[r2SCAN] Ga2MgSiAs4 in Ama2, orthorhombic: energy difference ΔE with respect to the I-42m ordered configuration = 42.23 meV per atom
[r2SCAN0] AlInCu2Se4 in Aem2, orthorhombic (remark: doubtful: it includes the strain energy of another functional's geometry): energy difference ΔE with respect to the I-42m ordered configuration = 39.89 meV per atom
[r2SCAN] AgNaIn2Te4 in Pmm2 (remark: doubtful: it includes the strain energy of another functional's geometry): energy difference ΔE with respect to the I-42m ordered configuration = -2.373 meV per atom
[LDA] Cu2GaAlSe4 in C2 (remark: doubtful: it includes the strain energy of another functional's geometry): energy difference ΔE with respect to the I-42m ordered configuration = -9.792 meV per atom
[HSE06] HgLi2Br4 in Ama2, orthorhombic: energy difference ΔE with respect to the I-42m ordered configuration = 16.38 meV per atom
[vdW-DF3-opt1] Li2MgSiS4 in Ama2, orthorhombic (remark: doubtful: it includes the strain energy of another functional's geometry): energy difference ΔE with respect to the I-42m ordered configuration = 187.6 meV per atom
[MACE-MPA-0 (machine-learned potential)] NbCsRb2O4 in I-4, tetragonal: energy difference ΔE with respect to the I-42m ordered configuration = 14.74 meV per atom
[r2SCANh] TiCdCu2Se4 in Pmm2, orthorhombic (remark: doubtful: it includes the strain energy of another functional's geometry): energy difference ΔE with respect to the I-42m ordered configuration = 41.10 meV per atom
[M06-SX] Hg2SeTe in P-4m2, tetragonal (remark: doubtful: it includes the strain energy of another functional's geometry): energy difference ΔE with respect to the I-42m ordered configuration = 5.216 meV per atom
[r2SCAN] In4PAsSb2 in Aem2, orthorhombic: energy difference ΔE with respect to the I-42m ordered configuration = -14.83 meV per atom
[SevenNet-l3i5 (machine-learned potential)] Zn2AgMgSe4 in C2, monoclinic: energy difference ΔE with respect to the I-42m ordered configuration = -8.681 meV per atom
[rev-vdW-DF2] MgCd3Te4 in Pc (remark: doubtful: it includes the strain energy of another functional's geometry): energy difference ΔE with respect to the I-42m ordered configuration = -0.210 meV per atom
[WC] BiAg3Se4 in Pmm2, orthorhombic (remark: doubtful: it includes the strain energy of another functional's geometry): energy difference ΔE with respect to the I-42m ordered configuration = 27.95 meV per atom
[LDA] SnCdCu2Te4 in I-4, tetragonal (remark: doubtful: it includes the strain energy of another functional's geometry): energy difference ΔE with respect to the I-42m ordered configuration = 2.009 meV per atom
[HSE06] CuAg2SbSe4 in Pmm2, orthorhombic (remark: doubtful: it includes the strain energy of another functional's geometry): energy difference ΔE with respect to the I-42m ordered configuration = 126.0 meV per atom
[PBEsol] SnIn2ZnSb4 in Amm2, orthorhombic: energy difference ΔE with respect to the I-42m ordered configuration = 9.735 meV per atom